First-principles data

Compound; Symmetry; Method; Result
AuInSe2 (gold indium selenide); I-42m; r2SCAN+rVV10; "mean atoms-in-molecules (AIM) basin volume for Au 27.9 Å3; mean atoms-in-molecules (AIM) basin volume for In 19.2 Å3; mean atoms-in-molecules (AIM) basin volume for Se 31.9 Å3"
Ba2ZnSn intermetallic; P2_1/m; r2SCAN; "mean atoms-in-molecules (AIM) basin volume for Ba 33.9 Å3; mean atoms-in-molecules (AIM) basin volume for Zn 35.1 Å3; mean atoms-in-molecules (AIM) basin volume for Sn 50.3 Å3"
CaMg2Ga6 intermetallic; Immm; r2SCAN; "mean atoms-in-molecules (AIM) basin volume for Ca 15.1 Å3; mean atoms-in-molecules (AIM) basin volume for Mg 6.4 Å3; mean atoms-in-molecules (AIM) basin volume for Ga 25.4 Å3"
ScZnAl intermetallic; Imma; r2SCAN; "mean atoms-in-molecules (AIM) basin volume for Sc 12.6 Å3; mean atoms-in-molecules (AIM) basin volume for Zn 21.0 Å3; mean atoms-in-molecules (AIM) basin volume for Al 17.9 Å3"
W2N3; Cm; r2SCAN; "mean atoms-in-molecules (AIM) basin volume for W 10.4 Å3; mean atoms-in-molecules (AIM) basin volume for N 11.2 Å3"
PuIn3; Pm-3m; r2SCAN; "mean atoms-in-molecules (AIM) basin volume for Pu 23.3 Å3; mean atoms-in-molecules (AIM) basin volume for In 25.7 Å3"
YSc2Mg6; P6/mmm; r2SCAN; "mean atoms-in-molecules (AIM) basin volume for Y 26.7 Å3; mean atoms-in-molecules (AIM) basin volume for Sc 23.6 Å3; mean atoms-in-molecules (AIM) basin volume for Mg 18.2 Å3"
Rb2PbS2 (rubidium lead sulfide); P2_1/c; r2SCAN+rVV10; "mean atoms-in-molecules (AIM) basin volume for Rb 29.6 Å3; mean atoms-in-molecules (AIM) basin volume for Pb 33.6 Å3; mean atoms-in-molecules (AIM) basin volume for S 37.7 Å3"
Ba2CuMgCr2F14; C2/c; r2SCAN+U; "mean atoms-in-molecules (AIM) basin volume for Ba 22.9 Å3; mean atoms-in-molecules (AIM) basin volume for Cu 9.0 Å3; mean atoms-in-molecules (AIM) basin volume for Mg 5.1 Å3; mean atoms-in-molecules (AIM) basin volume for Cr 7.4 Å3; mean atoms-in-molecules (AIM) basin volume for F 13.2 Å3"
Nd2MoC2; P42/mnm; r2SCAN; "mean atoms-in-molecules (AIM) basin volume for Nd 20.6 Å3; mean atoms-in-molecules (AIM) basin volume for Mo 17.6 Å3; mean atoms-in-molecules (AIM) basin volume for C 14.6 Å3"
Ca2MgAl intermetallic; Fm-3m; r2SCAN; "mean atoms-in-molecules (AIM) basin volume for Ca 16.4 Å3; mean atoms-in-molecules (AIM) basin volume for Mg 29.6 Å3; mean atoms-in-molecules (AIM) basin volume for Al 48.8 Å3"
KCr(CO3)(PO4); P21; r2SCAN+U; "mean atoms-in-molecules (AIM) basin volume for K 21.3 Å3; mean atoms-in-molecules (AIM) basin volume for Cr 6.9 Å3; mean atoms-in-molecules (AIM) basin volume for C 3.2 Å3; mean atoms-in-molecules (AIM) basin volume for P 2.7 Å3; mean atoms-in-molecules (AIM) basin volume for O 15.4 Å3"